HSE06 predicts that ZrRuNiSi2 in I-4m2 (remark: without LO-TO splitting) has a top zone-centre optical mode of 523 cm⁻¹.